Relaxed structures from a DFT study of NbAl3 (I4/mmm); D022 structure, in compression along [100]

They can include metastable forms, forms that only their symmetry keeps from distorting, and reference structures, such as a clean host or a free molecule. Many lattices were held, and may come from another functional.

The crystal (NbAl3), relaxed in r2SCAN with its compressive strain held at 0.8% and its other strains free:
{"group": "Immm", "cell": {"a": 3.801, "b": 3.843, "c": 8.58}, "sites": [["Al", "2c", 0, 0, 0.5], ["Al", "4j", 0, 0.5, 0.2502], ["Nb", "2a", 0, 0, 0]]}

The crystal (NbAl3), relaxed in r2SCAN with its compressive strain held at 2% and its other strains free:
{"group": "Immm", "cell": {"a": 3.755, "b": 3.86, "c": 8.594}, "sites": [["Al", "2c", 0, 0, 0.5], ["Al", "4j", 0, 0.5, 0.2504], ["Nb", "2a", 0, 0, 0]]}

The crystal (NbAl3), relaxed in r2SCAN with its compressive strain held at 4% and its other strains free:
{"group": "Immm", "cell": {"a": 3.679, "b": 3.89, "c": 8.62}, "sites": [["Al", "2c", 0, 0, 0.5], ["Al", "4j", 0, 0.5, 0.2508], ["Nb", "2a", 0, 0, 0]]}

The crystal (NbAl3), relaxed in r2SCAN with its compressive strain held at 6% and its other strains free:
{"group": "Immm", "cell": {"a": 3.602, "b": 3.923, "c": 8.653}, "sites": [["Al", "2c", 0, 0, 0.5], ["Al", "4j", 0, 0.5, 0.2513], ["Nb", "2a", 0, 0, 0]]}

The crystal (NbAl3), relaxed in r2SCAN with its compressive strain held at 8% and its other strains free:
{"group": "Immm", "cell": {"a": 3.526, "b": 3.96, "c": 8.693}, "sites": [["Al", "2c", 0, 0, 0.5], ["Al", "4j", 0, 0.5, 0.2519], ["Nb", "2a", 0, 0, 0]]}

The crystal (NbAl3), relaxed in r2SCAN with its compressive strain held at 10% and its other strains free:
{"group": "Immm", "cell": {"a": 3.449, "b": 4.004, "c": 8.741}, "sites": [["Al", "2c", 0, 0, 0.5], ["Al", "4j", 0, 0.5, 0.2523], ["Nb", "2a", 0, 0, 0]]}

The crystal (NbAl3), relaxed in r2SCAN with its compressive strain held at 14% and its other strains free:
{"group": "Immm", "cell": {"a": 3.296, "b": 4.154, "c": 8.879}, "sites": [["Al", "2c", 0, 0, 0.5], ["Al", "4j", 0, 0.5, 0.2518], ["Nb", "2a", 0, 0, 0]]}

The crystal (NbAl3), relaxed in r2SCAN with its compressive strain held at 13% and its other strains free:
{"group": "Immm", "cell": {"a": 3.334, "b": 4.096, "c": 8.839}, "sites": [["Al", "2c", 0, 0, 0.5], ["Al", "4j", 0, 0.5, 0.2522], ["Nb", "2a", 0, 0, 0]]}

The crystal (NbAl3), relaxed in r2SCAN with its compressive strain held at 12% and its other strains free:
{"group": "Immm", "cell": {"a": 3.372, "b": 4.06, "c": 8.804}, "sites": [["Al", "2c", 0, 0, 0.5], ["Al", "4j", 0, 0.5, 0.2524], ["Nb", "2a", 0, 0, 0]]}

The crystal (NbAl3), relaxed in PBEsol with its compressive strain held at 0.8% and its other strains free:
{"group": "Immm", "cell": {"a": 3.795, "b": 3.837, "c": 8.579}, "sites": [["Al", "2c", 0, 0, 0.5], ["Al", "4j", 0, 0.5, 0.2502], ["Nb", "2a", 0, 0, 0]]}

The crystal (NbAl3), relaxed in PBEsol with its compressive strain held at 2% and its other strains free:
{"group": "Immm", "cell": {"a": 3.749, "b": 3.854, "c": 8.593}, "sites": [["Al", "2c", 0, 0, 0.5], ["Al", "4j", 0, 0.5, 0.2504], ["Nb", "2a", 0, 0, 0]]}

The crystal (NbAl3), relaxed in PBEsol with its compressive strain held at 4% and its other strains free:
{"group": "Immm", "cell": {"a": 3.672, "b": 3.886, "c": 8.62}, "sites": [["Al", "2c", 0, 0, 0.5], ["Al", "4j", 0, 0.5, 0.2509], ["Nb", "2a", 0, 0, 0]]}

The crystal (NbAl3), relaxed in PBEsol with its compressive strain held at 6% and its other strains free:
{"group": "Immm", "cell": {"a": 3.596, "b": 3.919, "c": 8.653}, "sites": [["Al", "2c", 0, 0, 0.5], ["Al", "4j", 0, 0.5, 0.2515], ["Nb", "2a", 0, 0, 0]]}

The crystal (NbAl3), relaxed in PBEsol with its compressive strain held at 8% and its other strains free:
{"group": "Immm", "cell": {"a": 3.519, "b": 3.958, "c": 8.693}, "sites": [["Al", "2c", 0, 0, 0.5], ["Al", "4j", 0, 0.5, 0.2521], ["Nb", "2a", 0, 0, 0]]}

The crystal (NbAl3), relaxed in PBEsol with its compressive strain held at 10% and its other strains free:
{"group": "Immm", "cell": {"a": 3.443, "b": 4.004, "c": 8.744}, "sites": [["Al", "2c", 0, 0, 0.5], ["Al", "4j", 0, 0.5, 0.2527], ["Nb", "2a", 0, 0, 0]]}

The crystal (NbAl3), relaxed in PBEsol with its compressive strain held at 14% and its other strains free:
{"group": "Immm", "cell": {"a": 3.29, "b": 4.188, "c": 8.88}, "sites": [["Al", "2c", 0, 0, 0.5], ["Al", "4j", 0, 0.5, 0.252], ["Nb", "2a", 0, 0, 0]]}

The crystal (NbAl3), relaxed in PBEsol with its compressive strain held at 13% and its other strains free:
{"group": "Immm", "cell": {"a": 3.328, "b": 4.114, "c": 8.842}, "sites": [["Al", "2c", 0, 0, 0.5], ["Al", "4j", 0, 0.5, 0.2526], ["Nb", "2a", 0, 0, 0]]}

The crystal (NbAl3), relaxed in PBEsol with its compressive strain held at 12.5% and its other strains free:
{"group": "Immm", "cell": {"a": 3.347, "b": 4.085, "c": 8.827}, "sites": [["Al", "2c", 0, 0, 0.5], ["Al", "4j", 0, 0.5, 0.2528], ["Nb", "2a", 0, 0, 0]]}

The crystal (NbAl3), relaxed in PBEsol with its compressive strain held at 12% and its other strains free:
{"group": "Immm", "cell": {"a": 3.366, "b": 4.067, "c": 8.808}, "sites": [["Al", "2c", 0, 0, 0.5], ["Al", "4j", 0, 0.5, 0.2528], ["Nb", "2a", 0, 0, 0]]}

The crystal (NbAl3), relaxed in RPBE with its compressive strain held at 0.8% and its other strains free:
{"group": "Immm", "cell": {"a": 3.843, "b": 3.886, "c": 8.689}, "sites": [["Al", "2c", 0, 0, 0.5], ["Al", "4j", 0, 0.5, 0.2502], ["Nb", "2a", 0, 0, 0]]}

The crystal (NbAl3), relaxed in RPBE with its compressive strain held at 2% and its other strains free:
{"group": "Immm", "cell": {"a": 3.797, "b": 3.903, "c": 8.701}, "sites": [["Al", "2c", 0, 0, 0.5], ["Al", "4j", 0, 0.5, 0.2504], ["Nb", "2a", 0, 0, 0]]}

The crystal (NbAl3), relaxed in RPBE with its compressive strain held at 4% and its other strains free:
{"group": "Immm", "cell": {"a": 3.719, "b": 3.934, "c": 8.727}, "sites": [["Al", "2c", 0, 0, 0.5], ["Al", "4j", 0, 0.5, 0.2509], ["Nb", "2a", 0, 0, 0]]}

The crystal (NbAl3), relaxed in RPBE with its compressive strain held at 6% and its other strains free:
{"group": "Immm", "cell": {"a": 3.642, "b": 3.968, "c": 8.763}, "sites": [["Al", "2c", 0, 0, 0.5], ["Al", "4j", 0, 0.5, 0.2514], ["Nb", "2a", 0, 0, 0]]}

The crystal (NbAl3), relaxed in RPBE with its compressive strain held at 8% and its other strains free:
{"group": "Immm", "cell": {"a": 3.565, "b": 4.007, "c": 8.803}, "sites": [["Al", "2c", 0, 0, 0.5], ["Al", "4j", 0, 0.5, 0.252], ["Nb", "2a", 0, 0, 0]]}

The crystal (NbAl3), relaxed in RPBE with its compressive strain held at 10% and its other strains free:
{"group": "Immm", "cell": {"a": 3.487, "b": 4.053, "c": 8.853}, "sites": [["Al", "2c", 0, 0, 0.5], ["Al", "4j", 0, 0.5, 0.2526], ["Nb", "2a", 0, 0, 0]]}

The crystal (NbAl3), relaxed in RPBE with its compressive strain held at 14% and its other strains free:
{"group": "Immm", "cell": {"a": 3.332, "b": 4.238, "c": 8.993}, "sites": [["Al", "2c", 0, 0, 0.5], ["Al", "4j", 0, 0.5, 0.252], ["Nb", "2a", 0, 0, 0]]}

The crystal (NbAl3), relaxed in RPBE with its compressive strain held at 13% and its other strains free:
{"group": "Immm", "cell": {"a": 3.371, "b": 4.163, "c": 8.956}, "sites": [["Al", "2c", 0, 0, 0.5], ["Al", "4j", 0, 0.5, 0.2526], ["Nb", "2a", 0, 0, 0]]}

The crystal (NbAl3), relaxed in RPBE with its compressive strain held at 12.5% and its other strains free:
{"group": "Immm", "cell": {"a": 3.39, "b": 4.135, "c": 8.94}, "sites": [["Al", "2c", 0, 0, 0.5], ["Al", "4j", 0, 0.5, 0.2527], ["Nb", "2a", 0, 0, 0]]}

The crystal (NbAl3), relaxed in RPBE with its compressive strain held at 12% and its other strains free:
{"group": "Immm", "cell": {"a": 3.41, "b": 4.115, "c": 8.919}, "sites": [["Al", "2c", 0, 0, 0.5], ["Al", "4j", 0, 0.5, 0.2527], ["Nb", "2a", 0, 0, 0]]}
